{"formula": "amorphous InGaZnO₄ generated with a cooling rate of 270 K/ps", "case": "In atom (bonded to 5 O; 3.05 Å from the defect) at interstitial H (charge +1; as a hydroxyl; nearest metals In at 2.7 Å, Zn at 2.8 Å, In at 2.8 Å, In at 3.1 Å and In at 3.1 Å)", "xc": "LAK on r2SCAN geometries", "remark": "such values missed their lab check, which had only other elements; a learned potential made the glass; includes a lasting rearrangement of the glass", "C_Q(¹¹⁵In) [MHz]": -256}